Simulation summary

Calculations on barium hafnium oxide (Ba₄HfO₆) [R-3c, #167] with DFT-PBEsol yield a bulk modulus K of 86 GPa.
Calculations on RbLiScHfO₃N [Pmma, #51] with r2SCAN+rVV10 yield a shear modulus of elasticity of 70 GPa and an E-modulus of 174 GPa.